DFT results

r2SCAN run on a-InGaZnO₄ at a low density of 5.53 g/cm³, O atom (bonded to 1 In and 2 Ga; 3.48 Å from the defect) at an O vacancy holding two H (charge +2; as one H on metal and a hydroxyl; the missing O was bonded to 2 In and 1 Zn; nearest metals In at 2.1 Å, In at 2.1 Å, Zn at 2.6 Å, Zn at 3.6 Å and Zn at 3.6 Å) (remark: not checked against measurements; a learned potential made the glass; without the cell's charged background, about 0.2 eV higher per unit of positive charge; with the core hole its sign may differ) finished: initial-state O 1s core-level binding energy shift relative to the O average in the defect-free film = -0.04 eV, change in the atom's initial-state O 1s binding energy on introducing the defect = 0.04 eV